DFT results

Crystal	Symmetry	Method	Remark	Atomic volume [Å^3/atom]
La8PdSn2	C2/m	DFT-PBEsol	-	30.3
HfZr6Ti5Fe2Se4	Cm	PET-OMat-S (machine-learned potential)	-	17.9
tetragonal MnTiTe8	P422	DFT (LDA)	-	27.9
rhombohedral CsHSe	R3m	DFT (LDA)	doubtful: it relaxed to a cell whose proportions differ from the given one's by over 8%	29.2